Simulation summary

At the r2SCAN+rVV10 level, BiSr4I5 (space group C2/m) shows an electron band mass of 0.44 m0.

According to r2SCAN+U+rVV10, VTaI6 (space group P-31m) has an electron band mass of 3.00 m0.

According to r2SCAN+rVV10, AgTlICl (space group P3m1) has an electron band mass of 0.34 m0.

At the r2SCAN+rVV10 level, C12H28N6NiO6 (space group P-1) shows an electron band mass of 8.40 m0.

According to r2SCAN, Th3P2N2 (space group R-3m) has an electron band mass of 0.75 m0.

At the r2SCAN level, TcMgLa2O6 (space group C2/m) shows an electron band mass of 3.40 m0.

According to r2SCAN, HfGaF5 (space group C2/c) has an electron band mass of 2.80 m0.

According to r2SCAN+rVV10, CsPuBr6 (space group R-3m) has an electron band mass of 7.70 m0.

At the r2SCAN+rVV10 level, Pu2CeRb3Se6 (space group C2/m) shows an electron band mass of 18.00 m0.

At the r2SCAN level, Cs2CdFeC6N6 (space group Fm-3m) shows an electron band mass of 3.70 m0.

According to r2SCAN+rVV10, NpAgKTe3 (space group Cmcm) has an electron band mass of 4.90 m0.

At the r2SCAN level, PdTlLiO4 (space group Imma) shows an electron band mass of 0.73 m0.

According to r2SCAN, AlCoGd3S7 (space group P63) has an electron band mass of 9.30 m0.

According to r2SCAN+rVV10, Cs2Mg2Te2Se (space group C2/m) has an electron band mass of 0.27 m0.

According to r2SCAN+rVV10, C12H10CrO6 (space group P21) has an electron band mass of 16.00 m0.

According to r2SCAN+rVV10, AgHg(BF4)F2 (space group P1) has an electron band mass of 0.78 m0.

At the r2SCAN+U+rVV10 level, VMg3Cl8 (space group R-3m) shows an electron band mass of 2.50 m0.

According to r2SCAN+rVV10, CdYbK2As2 (space group P-4m2) has an electron band mass of 0.56 m0.

According to r2SCAN+rVV10, C19H15O2P (space group P-1) has an electron band mass of 12.00 m0.

According to r2SCAN, Cu2GeS3 (space group Fdd2) has an electron band mass of 0.14 m0.

According to r2SCAN+U, PtNiLi4O6 (space group C2) has an electron band mass of 1.80 m0.

At the r2SCAN+rVV10 level, KCrO6I (space group P21/c) shows an electron band mass of 6.80 m0.

At the r2SCAN level, Ba5HB3O9 (space group C2221) shows an electron band mass of 2.00 m0.

At the r2SCAN+U level, NpPaMnO6 (space group C2/c) shows an electron band mass of 12.00 m0.